First-principles data

With PBEsol ΔSCF on r2SCAN+rVV10 geometries, we obtain for a C atom (bonded to 2 C and 2 Co) of intact adsorbed dicobalt hexacarbonyl tert-butylacetylene on clean monoclinic HfO₂(1̄11) slab (0.76 nm⁻² coverage) (remark: not checked against measurements; at best metastable, as a reacted form is lower; less sure, as electrons probably drifted into a level that the hole pulls down) a core-level C 1s binding-energy shift (relative to C bonded to 2 C and 2 Co in gaseous CCTBA) of -1.22 eV.